Within r2SCAN meta-GGA, the Σ5 (310)[001] symmetric tilt coincidence-site-lattice boundary in CsCl-type NiAl with Mo occupying the Ni site (solute concentration at the boundary of 1 atom/0.78 nm²) (remark: not checked against measurements) is found to have a segregation energy at the most stable site, relative to a substitutional site in bulk NiAl (negative = favorable segregation) of -1.26 eV.